Calculated properties

VTiO4 (P-421m) (biaxial ε_∥ = +1.5%, (100) plane) was studied in MACE-MPA-0 (machine-learned potential), where its strain energy E_s equals 4.155 meV atom⁻¹ and its average in-plane stress (tensile positive) equals 4.293 GPa.
PtSn4 (Ccce) (-3% uniaxial strain along [001]) was studied in DFT-r2SCAN (remark: doubtful: the k-mesh, or the interpolation on it, may be too coarse), where its strain energy E_s equals 6.462 meV atom⁻¹ and its σ_uniaxial (tensile > 0) equals -2.764 GPa.
Ti2Zr3Hf2N7 (C2/m) (-3% uniaxial strain parallel to [001]) was studied in SevenNet-0 (machine-learned potential), where its strain energy E_s equals 10.66 meV atom⁻¹ and its σ_uniaxial (tensile > 0) equals -10.23 GPa.
GaInSeTe (P-3m1) (biaxial ε_∥ = -1%, (0001) plane) was studied in optB88-vdW, where its strain energy E_s equals 1.474 meV atom⁻¹ and its average in-plane stress (tensile positive) equals -0.716 GPa.
Within PET-OMat-S (machine-learned potential), Ta3Ga2 (P4/mbm) (+1% biaxial strain in the (110) plane) is found to have a strain energy E_s of 3.391 meV atom⁻¹ and an average in-plane stress (tensile positive) of 3.171 GPa.
AuCo3 (Pm-3m) (+4.5% uniaxial strain parallel to [111]) was studied in PET-OMat-S (machine-learned potential), where its strain energy E_s equals 20.93 meV atom⁻¹ and its σ_uniaxial (tensile > 0) equals 11.41 GPa.
TiGeO4 (Cmmm) (+2% biaxial strain in the (100) plane) was studied in rigid-ion Morse (force field), where its strain energy E_s equals 12.62 meV atom⁻¹ and its average in-plane stress (tensile positive) equals 9.808 GPa.
CsGeI2Br (Pmmm) (biaxial ε_∥ = -0.8%, (001) plane) was studied in DFT-PBEsol, where its strain energy E_s equals 0.777 meV atom⁻¹ and its average in-plane stress (tensile positive) equals -0.377 GPa.
A sheet of BN (+2% biaxial strain in its plane) was studied in DFT-PBE, where its strain energy E_s equals 22.86 meV atom⁻¹ and its average in-plane stress (tensile positive) equals 6.444 N/m.
Lu2Zn17 (R-3m) (+0.8% biaxial strain in the (0001) plane) was studied in PET-OMAD-S (machine-learned potential), where its strain energy E_s equals 1.029 meV atom⁻¹ and its average in-plane stress (tensile positive) equals 1.364 GPa.
HfRe2 (P63/mmc) (+1.5% biaxial strain in the (0001) plane) was studied in SevenNet-l3i5 (machine-learned potential), where its strain energy E_s equals 2.880 meV atom⁻¹ and its average in-plane stress (tensile positive) equals 1.737 GPa.
CrTiCN (P4/mmm) (-1% uniaxial strain along [100]) was studied in PET-OMat-S (machine-learned potential) (remark: not the ground state), where its strain energy E_s equals 0.737 meV atom⁻¹ and its σ_uniaxial (tensile > 0) equals -2.523 GPa.